PET-OMAD-S (machine-learned potential) gives BaAl4 (#139) (+1.5% (001) biaxial strain) (remark: without LO-TO splitting) a highest-frequency Γ mode without LO–TO splitting of 313 cm-1.